Simulation summary

Crystal; Symmetry; Case; Method; Remark; Result
the reaction Al(CH3CH(CH2)CH3)3* → Al(CH3CH(CH2)CH3)2* + CH3CH(CH2)CH3* on Al/Sc-terminated Al3Sc(111) precovered with 2.0 Me-amd per nm²; -; 2.03 nm² cell, Me-amd: N,N'-dimethylacetamidinate; RPBE//rev-vdW-DF2; the layer rearranges into a higher form than its reference, and a lower one may exist; "saddle-point energy with respect to the gaseous reactant 2.21 eV; transition-state energy relative to that on the clean surface, both referenced to the gas phase 1.53 eV"
theta-alumina; -; Al vacancy defect, aluminum site having 4 oxygen neighbours, mean distance 1.77 Å, excess of spin-up over spin-down worth 3 μB at charge 0 and 2 μB at charge -1; DD-r2SCAN; the spin is unsure; "E(-1/0) - E_VBM 2.25 eV; E_CBM - E(-1/0) 6.40 eV"
amorphous mixed oxide of indium, gallium and zinc in the atomic proportions 2:3:1; -; "O atom (bonded to 3 In and 1 Zn; 2.78 Å from the defect) at an O vacancy (charge +2; the missing O was bonded to 2 In, 1 Ga and 1 Zn; nearest metals In at 2.3 Å, In at 2.6 Å, Zn at 2.7 Å, Ga at 2.7 Å and In at 3.4 Å)"; LAK on r2SCAN geometries; "such values missed their lab check; a learned potential made the glass"; electric quadrupole coupling constant C_Q of the O-17 nucleus -4.29 MHz
a Si vacancy near the interface of nitrided SiO2 on the polar faces of 4H-SiC; -; 6.4 Å into the 4H-SiC from interface 2, the C face, (000-1), of 4H-SiC against nitrided SiO2, at a site bonded to 4 C; HISS; "one site in one model; the same calculation in HSE06 missed its lab check"; "defect level (-1/-2) above E_V of 4H-SiC 2.77 eV; defect level (-2/-3) above E_V of 4H-SiC 3.12 eV; defect level (-3/-4) above E_V of 4H-SiC 3.62 eV"
R3m InGaZnO4 with Ta substituted for 4% of the In atoms (4.9×10²⁰ cm⁻³); -; gallium and zinc occupying different crystal layers, neutral dopant superlattice, r2SCAN cell parameters of the undoped host, SOC excluded; LAK on r2SCAN geometries; not checked against measurements; E_F − E_C (undoped host with the same number of electrons in jellium) 1.109 eV
bixbyite In2O3; Ia-3; Ru on In's site, S6-symmetric In site, charge +2, 3 unpaired electrons, no free-carrier scattering, 1e20 defects/cm³; HSE06 (partly with r2SCAN force constants) + T-matrix and Boltzmann transport; "the same calculation in r2SCAN missed its lab check on dopants that give free carriers; the defect's scattering is probably a little low; leaves out scattering by the defect's spin or reorientation; the change in the bonds probably reaches beyond the atoms calculated"; "⟨τ_ph-def⁻¹⟩ at 0.5 THz 0.017 ns⁻¹; ⟨τ_ph-def⁻¹⟩ at 1 THz 0.26 ns⁻¹; ⟨τ_ph-def⁻¹⟩ at 1.5 THz 1.4 ns⁻¹; ⟨τ_ph-def⁻¹⟩ at 2 THz 5.2 ns⁻¹; ⟨τ_ph-def⁻¹⟩ at 3 THz 47 ns⁻¹; ⟨τ_ph-def⁻¹⟩ at 4 THz 77 ns⁻¹"
the reaction Si2H6* + Cl* → SiH3SiH2* + HCl* on Si-terminated tetragonal MoSi2(112) precovered with 4.8 Cl per nm²; -; 1.24 nm² cell; r2SCAN+rVV10//rev-vdW-DF2; "not checked against measurements; the surface itself rearranges; the layer rearranges into a higher form than its reference, and a lower one may exist"; energy of reaction with all species adsorbed separately 0.57 eV
amorphous Si3N4 surface terminated with 4.3 NH2 and 4.3 NH groups per nm²; -; "band of the torsion of NH2 bonded to Si (mixed with the wag of NH2 bonded to Si; one mode per cell) at the reacting site after the step N-H* + HfCl4 → N-HfCl3* + HCl, in-plane cell area of 1.2 nm²"; r2SCAN+rVV10; "not checked against measurements; one small patch, and a learned potential made the glass; the product may have lower forms; less sure, as it couples to atoms that were held"; I_IR per cell (E ⊥ surface) 0.1 km/mol
Pt2Al3; P-3m1; free-standing 0.44 nm thick (10-10) film, 4 atomic layers, both faces Al-terminated; r²SCAN; not checked against measurements; "E − E_bulk per atom (0 K, μ of excess atoms set to that of metallic Al) 0.622 eV atom⁻¹; nominal-area surface energy γ (0 K, excess atoms at the chemical potential of bulk Al metal) 1.37 J/m2"
cubic yttrium oxide; -; F–Ca complex (F_O–Ca_Y), charge -1, spin 1/2, on the Y site with 6 O at a mean 2.28 Å, about C1 symmetry, nucleus: Y with 5 O at 2.22 to 2.33 Å and 1 F at 2.42 Å, 4.0 Å from the atom with the most spin; HSE; "hardly checked against measurements for such a metal; the orbital term is left out, and may be large; the isotropic part lacks core polarization"; "A_iso(⁸⁹Y) -32.9 MHz; ⁸⁹Y dipolar hyperfine coupling constant T (A∥ = A_iso + 2T) -3.45 MHz"
α-cristobalite SiO2(101) slab bearing 4.9 single silanols (≡Si-OH) per square nanometer of surface; -; "band of the C-H stretch of CH2 bonded to C and N (the higher in wavenumber of 2 such; 7 modes per cell) at the reacting site after the step O-H* + Hf(NEt2)4 → O-Hf(NEt2)3* + HNEt2, in-plane cell area of 1.6 nm²"; rev-vdW-DF2; "such values missed their lab check in r2SCAN+rVV10; the product may have lower forms"; harmonic freq. (intensity-weighted avg.) 2889 cm^-1
TaN (tantalum nitride); P-6m2; WC-type, uniaxial compression along [0001], other stress components relaxed; RPBE; past the first instability in r2SCAN; σ_true (compression positive) at compressive strain ε = 20% 245.7 GPa
orthorhombic (Pca2_1) Hf0.5Zr0.5O2(001) ferroelectric capacitor with Ta-terminated TaN(111) electrodes at zero bias; -; 8 cation planes thick, ordered alloy, rock-salt TaN strained to fit the film, abrupt single-domain model, polarization counted from cubic fluorite, with 1/2 O removed for each outermost cation at its top interface, at the top electrode; r2SCAN+rVV10; "this method missed its lab check; an electrode reconstructed; includes any change in the interface's bonding"; "switching-induced shift of the electron injection barrier (P away from minus toward the electrode) 0.71 eV; effective charge-screening length l_eff 0.058 Å"
Ga2O3 (gallium oxide); C2/m; (010)-oriented surface, β-gallia-type structure, axes b < c < a, β = 104°, 13.7 Å slab, relaxed in the 1×1 cell, a cut that shares one atomic plane's atoms between the two sides, with Ga and O outermost on both sides, for the outermost O atom; r²SCAN; "a lower structure may be missing; may depend on the slab's thickness; the clean faces are a reconstruction, which may need heat to form"; "out-of-plane displacement Δz from the bulk site (positive outward) 0.15 Å; lateral displacement relative to the bulk-terminated position 0.64 Å; q_Bader -1.23 e; nearest O–Ga separation 1.797 Å"
bare Ge(100), with buckled dimers (p(2×2)); -; C atom (bonded to 3 C and Ru) of intact adsorbed Ru(EtCp)2, coverage 0.78 per nm²; PBEsol ΔSCF on r2SCAN+rVV10 geometries; "not checked against measurements; partly dissociated, with a bond stretched by over 18%; less sure, as electrons probably drifted into a level that the hole pulls down"; core-level C 1s binding-energy shift (relative to C bonded to 3 C and Ru in gaseous Ru(EtCp)2) -0.08 eV
InGaZnO4 in non-crystalline form; -; reaction In-O + H2 → In-H + H-O of one molecule with one In-O bond, activated complex, typical 2.19 Å In–O bond, attacked In bonded to 6 O, the O that leaves bonded to 4 In at 108°, 112° and 139° to the bond; r2SCAN+rVV10; "a learned potential made the glass; other bonds change too; reducing the cations instead may be far more favourable"; "partial-Hessian imaginary frequency (remaining host atoms fixed) 871 cm^-1; In···O separation of the attacked centre and the leaving atom 2.42 Å; In(attacked)–H(attacking, from the molecule) distance 2.07 Å; distance between the attacking H of the molecule and the transferred H 1.06 Å; separation between the departing oxygen and the hydrogen being transferred 1.17 Å"
bare W(110) surface; -; ordered monolayer of the carboxylic acid C7HF5O2 (R-COOH → RCOO* + ½ H2, R = pentafluorophenyl), 1-molecule cell, 2.83 molecules/nm²; optB88-vdW on rev-vdW-DF2 geometries; "not checked against measurements; noisy by about 0.05 eV"; work function of the bare surface 5.07 eV
gas-phase ion-pair formation e⁻ + Co(CO)2(NO)(SMe2) → Co(CO)(NO)(SMe2)⁻ + CO⁺ + e⁻; -; -; r2SCAN-D4//ωB97X-D3(BJ); not checked against measurements; reaction threshold energy from thermochemistry at 0 K 14.82 eV
bare Ag(111) surface; -; ordered monolayer of the thiol C6HF5S (R-SH → RS* + ½ H2, R = pentafluorophenyl); rev-vdW-DF2; "this kind of calculation missed its lab check; without the metal adatoms that real thiolates bind"; most stable coverage by energy per molecule (among 2.78, 3.47 and 3.97) 2.78 molecules/nm²
gas-phase formation of Ta(OH)3Br2 and HBr from Ta(OH)2Br3 and H2O by protonolysis; -; -; transition-state theory with Eckart tunneling on PW6B95-D3(BJ)//ωB97X-D3(BJ); "the same calculation in ωB97M-V missed its lab check on rates; a lower saddle may exist"; "log10 k at 100 °C (high-pressure limit, k in cm³ molecule⁻¹ s⁻¹) -14.7; log10 k at 200 °C (high-pressure limit, k in cm³ molecule⁻¹ s⁻¹) -14.6; log10 k at 300 °C (high-pressure limit, k in cm³ molecule⁻¹ s⁻¹) -14.5; log10 k at 400 °C (high-pressure limit, k in cm³ molecule⁻¹ s⁻¹) -14.5"
diffusion of subsurface N toward the Sc-terminated ScSi(010) surface; -; axes c < a < b, 1.7 N atoms/nm², from its most stable site 2.15 to 4.3 Å deep to that up to 2.15 Å deep; RPBE on rescaled rev-vdW-DF2 geometries; "not checked against measurements; run without spin, though it may be magnetic"; overall ΔE‡ (no ZPE correction) 0.96 eV
rock-salt magnesium oxide; -; N–B complex (N_O–B_Mg), charge +1, spin 1/2, about Cs symmetry, nucleus: O with 1 B at 1.41 Å and 4 Mg at 2.16 to 2.25 Å, 2.44 Å from the atom with the most spin, mean of 2 alike; HSE; this charge is never the stable one; l = 1 component of the spin population in the atom's PAW sphere 0.030 electrons
hexagonal boron nitride; -; vacancy–Mg complex (Vac_N–Mg_B), at the measured lattice, charge +1, spin 1/2, about Cs symmetry, nucleus: Mg with 3 N at 1.98 to 2.19 Å, part of the defect, 1.98 Å from the atom with the most spin; HSE; the isotropic part lacks core polarization; "²⁵Mg Fermi contact term a_iso 11.4 MHz; anisotropic ²⁵Mg hyperfine coupling constant b (A∥ = a + 2b) -0.91 MHz"
Ta (tantalum); Im-3m; randomly distributed substitutional Ir on Ta sites, c = 12.0/100 per lattice site; GGA-PBEsol; -; "minimum Ir–Ir nearest-neighbor distance 2.84 Å; d_min(Ir–Ta) 2.67 Å; minimum Ta–Ta nearest-neighbor distance 2.70 Å"
polar o-phase (Pca21) HfO2 (111) film with 6 layers of metal ions and vacuum on both sides; -; P along c, 1 × (+OH⁻ positive face, +H⁺ negative face), 2 Y-for-Hf substitution and 1 V_O per 45 Å² surface cell, dopants in the first cation layer at the P-tail face; r2SCAN+rVV10; "not checked against measurements; includes a lasting rearrangement of the host"; E_sol vs. Y2O3 (bixbyite, consumed) and HfO2 (monoclinic, released) -0.514 eV per Y
polar orthorhombic (Pca21) Hf0.5Zr0.5O2 with Ti on 12.5% of the cation sites; -; single-domain (001) epitaxial film at -2% in-plane biaxial strain, single Hf14Zr14Ti4O64 SQS, 1 ∥ long axis, 3 ∥ polarization defined relative to the fluorite phase; r²SCAN; not checked against measurements; d33,eff of a clamped film along the film normal -2.47 pm/V
wurtzite aluminum nitride; P63mc; Ti–Si complex (Ti_Al–Si_Al), charge -1, spin 3/2, about C1 symmetry, nucleus: Al with 4 N at 1.89 to 1.96 Å, 2.87 Å from the atom with the most spin; HSE; -; "²⁷Al quadrupolar coupling constant -4.65 MHz; quadrupole asymmetry parameter 0.15; integrated spin magnetization in the atom's Voronoi volume 0.172 electrons; PAW-sphere s spin population of the atom 0.005 electrons; l = 1 component of the spin population in the atom's PAW sphere 0.023 electrons; integrated d spin density inside the atomic PAW sphere 0.018 electrons"
Pt; Fm-3m; A step (close-packed, with a square microfacet) on the (111) surface, unreconstructed, one layer high, from the vicinal (335) surface with terraces 8.8 Å wide; r2SCAN+rVV10 on rescaled PBEsol geometries; "run without spin, though a magnetic state lies lower; such dipoles came out smaller than the few measured ones"; step dipole moment per repeat unit (positive when it reduces the work function) 0.071 D
α-gallium nitride; -; vacancy–Zn complex (Vac_Ga–Zn_Ga), total magnetic moment 0 μB for q = 0 and 1 μB for q = -1, metastable configuration at q = -1; HSE; "the same atoms are lower as another defect; such values missed their lab check"; emission linewidth at 0 K for hole capture by the -1 charge state 0.49 eV
an O vacancy with added N near the interface of amorphous ZrO2 on amorphous SiO2; -; 0.3 Å into the amorphous ZrO2 from interface 1; r²SCAN; "one site in one model; a lower structure may be missing; the defect moves or rebonds away from this site; includes a wider rearrangement of the stack; not checked against measurements"; "nitrogen binding energy (positive when bound, relative to the free atom) for a charge-conserving reaction at q = +2 1.31 eV; E_b(N) at E_F = E_V of a-ZrO2 (vs. free N atom, E_b > 0 means bound) 1.31 eV"
baddeleyite (zirconia); -; Nb–Ga complex (Nb_Zr–Ga_Zr), ground-state structure at each charge state q; HSE; "the pair may not be bound; not checked against measurements"; "relaxation volume ΔV_rel of the -2 charge state, Fermi energy at the valence band edge -1.5 Å3; relaxation volume ΔV_rel of the -2 charge state, Fermi energy at the conduction band edge -0.4 Å3"
La-P co-doped m-Hf0.5Zr0.5O2 (P21/c), 3.12 cat% La and 3.12 cat% P; -; zero stress, one Hf15Zr15LaPO64 special quasirandom structure (SQS); r2SCAN+rVV10; -; "average Bader charge of La 2.15 e; average Bader charge of Hf 2.72 e; average Bader charge of Zr 2.68 e; average Bader charge of P 3.85 e; average Bader charge of O -1.36 e"